formula  system  functional  remark  ⁸⁹Y isotropic hyperfine coupling constant [MHz]  axial component b of the ⁸⁹Y hyperfine tensor (where A∥ = a + 2b) [MHz]
cubic yttrium sesquioxide  pair made of substitutional nitrogen on the oxygen site and the yttrium vacancy (N_O–V_Y), charge -1, spin 1/2, on the Y site with 6 O at a mean 2.28 Å, about C1 symmetry, nucleus: Y with 5 O at 2.21 to 2.34 Å and 1 N at 2.55 Å, 2.55 Å from the atom with the most spin  PBEsol on HSE06 geometries  this charge is never the stable one; the isotropic part lacks core polarization  5.55  -0.41